DFT results

| Crystal | Space group | System | Theory | Remark | Result |
|---|---|---|---|---|---|
| orthorhombic ZrPtSi2 | Pmn2_1 | - | WC | - | density of states within about 0.2 eV of the Fermi energy 0.284 states/eV per atom |
| MnP-type palladium monosilicide | Pnma | (010) surface, 3.5 Å thick layer | PBEsol | - | density of states within about 0.2 eV of the Fermi energy 0.486 states/eV per atom |
| beta-pentalithium aluminate | - | (010) surface, 12.8 Å thick layer | PBE0@PBE | - | calculated Eg 5.39 eV |
| orthorhombic ordered Hf0.5Ti0.5O2 | Pmc2_1 | Zr dopant on a Hf site, 1 out of 4 | r2SCAN | - | length of lattice vector a 3.862 angstrom; lattice constant b 9.344 angstrom; c-axis length 6.137 angstrom; average bond length at the dopant site (5 nearest neighbors) 2.028 angstrom; ΔV/V (per-atom volumes) 0.201 % |
| monoclinic MgZn2O3 | Cm | - | PBEsol | - | formation energy per atom -1.90 eV per atom |
| MnFePdPt5 | Amm2 | - | PBE | - | density of states within about 0.4 eV of the Fermi energy 0.876 states/eV per atom; spin polarisation in the vicinity of the Fermi level -8.38 %; maximum atom-resolved spin moment 3.805 μB |
| trigonal SrGaGeH | P3m1 | Bi dopant on a Sr site, 1 out of 9 | PET-MAD-S 1.6 (machine-learned potential) | - | substitutional energy 4.29 eV |
| ordered Sb2Se0.5S0.5Te2 | - | freestanding sheet | rSCAN | doubtful | ionization potential (IP) 5.75 eV |
| triclinic ordered In0.5Ga0.5Sb | P1 | Cd dopant on an In site (site 1 of 3), 1 out of 6 | PET-OMAD-S (machine-learned potential) | - | substitutional energy 0.42 eV |
| trigonal CaZn2Sb2 | P-3m1 | - | PBEsol | doubtful: it includes the strain energy of another functional's geometry | formation energy per atom -0.37 eV per atom |
| tetragonal ordered CdS0.5Se0.5 | P-4m2 | - | PBEsol | - | Hill shear modulus 16.39 GPa; isotropic Young's modulus in the Voigt–Reuss–Hill (VRH) scheme 44.86 GPa; C11 84.42 GPa; C12 35.79 GPa; C13 50.63 GPa; C33 69.07 GPa |
| rock-salt NbC | Fm-3m | (001) surface, 11.2 Å film | PBEsol | - | density of states within about 0.2 eV of the Fermi energy 0.376 states/eV per atom |
| stishovite (SiO2) | P42/mnm | (001) surface, 16.2 Å film | PBE | - | average nearest-neighbor distance 1.738 angstrom; distance between the top and bottom atomic planes of the slab 15.06 angstrom; smallest interatomic separation 1.675 angstrom |
| monoclinic HfTi5N6 | C2/m | neutral H interstitial, relative to the pure elements, supercell of 24 atoms | vdW-DF-C09 | doubtful: it includes the strain energy of another functional's geometry | ΔEf 1.95 eV |
| orthorhombic HfPtSi | Pnma | Ag dopant on a Pt site, 25% Ag substitution | PBEsol | - | length of lattice vector a 6.529 angstrom; lattice constant b 3.894 angstrom; c-axis length 7.534 angstrom; average bond length at the dopant site (12 nearest neighbors) 2.843 angstrom; ΔV/V (per-atom volumes) 1.359 % |
| orthorhombic ordered CsAuBr1.5Cl1.5 | Fmm2 | (110) surface, 16.1 Å thick layer | LDA | doubtful: the k-mesh, or the interpolation on it, may be too coarse | CBM depth below vacuum 5.64 eV |